formula	space group	system	theory	surface energy [J/m2]
Lu2 Mg1 O6 Ti1 (010) surface	No. 14	d_slab = 5.5 Å	DFT (PBEsol)	1.37
ordered K0.5Na0.5TlO (010) surface	No. 8	d_slab = 7.1 Å	DFT (PBEsol)	0.28